DFT results

Ni7Ti9O24 (space group R3) by r2SCAN meta-GGA -> heat of formation -2.5 eV per atom
Sc2Te2Se (space group R-3m) by r2SCAN+rVV10 -> heat of formation -1.5 eV per atom